Calculated properties

## orthorhombic Mg₃Hf₂ZrNi₆ intermetallic (Immm)
PET-OMat-S (machine-learned potential) results
shear modulus (Hill average): 50.85 GPa
Young's modulus (Hill average): 134.1 GPa
highest zone-centre vibration of the computed cell: 298.8 cm⁻¹
energy of mixing from MgZrNi2 and MgHfNi2 in the Fm-3m structure: 0.288 meV/atom
Poisson's ratio (Hill average): 0.319
longitudinal speed of sound in a polycrystal: 4.870 km/s

## tetragonal YRh₂Sn intermetallic (I4/mmm)
DFT-r2SCAN results
lattice constant a: 4.495 Å
lattice constant c: 7.127 Å
density: 9.536 g/cm³
mean distance to the nearest neighbour: 2.868 Å

## AcAg2BS4 (I222), -1.2% uniaxial strain along [100]
PET-OMat-S (machine-learned potential) results
volume: 20 Å³ per atom

## rock-salt lead sulfide, +2% biaxial strain parallel to (111)
DFT (LDA) results
computed band gap: 0.0 eV
measured: unstrained PbS (cubic, Fm-3m): band gap = 0.41 eV (298 K)

## trigonal chromium cadmium gallium fluoride CrCdGaF₆ (P312)
DFT-r2SCAN results
remark: doubtful: two programs disagree under PBEsol
hole mass (harmonic mean over directions): 2.063 m_e

## rhombohedral Sr₂AuAl intermetallic (R3m)
DFT-r2SCAN results
remark: without LO-TO splitting
highest zone-center phonon: 258 cm⁻¹

## triclinic Mg₄Hg₂Te₅S (P1)
DFT-HSE06 results
volume: 32 Å³ per atom

## monoclinic BiAsSe (C2/m), at 1.5 GPa
r²SCAN+D3(BJ) results
lowest optical phonon at the zone centre (negative if imaginary): -40.10 cm⁻¹

## rhombohedral lutetium cobalt hydride LuCoH₆ (R-3m), +2.25% biaxial strain parallel to (0001)
DFT-r2SCAN results
lowest optical phonon at the zone centre (negative if imaginary): 46.52 cm⁻¹
mean electronic relative permittivity: 7.221
long-wavelength refractive index (mean over directions): 2.687
birefringence (extraordinary less ordinary index): 0.133

## monoclinic arsenic sulfoiodide (C2/m), lattice fixed to that of SbSI
r²SCAN+D3(BJ) results
remark: without LO-TO splitting
highest zone-center phonon: 388 cm⁻¹

## trigonal zirconium tin platinum selenide Zr₂SnPtSe₈ (P3m1)
rVV10 results
elastic constant C33: 38.51 GPa
elastic constant C44: 11.18 GPa
Poisson's ratio (Hill average): 0.265

## orthorhombic gadolinium scandate (Pnma)
PBEsol+SOC results
magnetic moment: 1.4 μB per atom

## monoclinic Cs₂HfBr₂I₄ (C2/m), lattice fixed to that of Tl₂HfBr₂I₄
DFT-HSE06 results
computed band gap: 3.1 eV

## orthorhombic YZn₃Co₂ intermetallic (Cmmm)
DFT-r2SCAN results
computed band gap: 0.0 eV

## cubic YScIrZn intermetallic (F-43m)
DFT-r2SCAN results
formation energy: -0.7 eV per atom

## cubic Rh₄Sn₇Pb intermetallic (P-43m)
r²SCAN-L results
computed band gap: 0.0 eV

## rhombohedral AgYSSe (R3m)
TASK results
computed smallest direct gap: 3.200 eV

## monoclinic tantalum tungsten nitride TaW₂N₃ (Cm)
r²SCAN+D3(BJ) results
computed band gap: 0.0 eV

## tetragonal PdFeOTe (P4/nmm)
optB88-vdW+U results
magnetic moment: 1.0 μB per atom

## tetragonal ScPt₂Pd intermetallic (P4/mmm)
DFT-r2SCAN results
volume: 16 Å³ per atom

## orthorhombic cesium rubidium chloride Cs₃RbCl₄ (Cmmm)
DFT (LDA) results
remark: doubtful: it includes the strain energy of another functional's geometry
formation energy: -2.2 eV per atom

## MgScCu4 (F-43m)
N12-SX results
computed band gap: 0.0 eV

## HgMg3Te4 (Amm2), -2% uniaxial strain along [001]
DFT (LDA) results
energy relative to the unstrained cell: 0.805 meV/atom
uniaxial stress, positive in tension: -0.375 GPa

## rhombohedral SrCu₃ intermetallic (R-3m)
PET-OMat-S (machine-learned potential) results
elastic constant C44: 12.17 GPa
Poisson's ratio (Hill average): 0.314
longitudinal speed of sound in a polycrystal: 3.807 km/s
transverse speed of sound in a polycrystal: 1.983 km/s
elastic Debye temperature: 243.3 K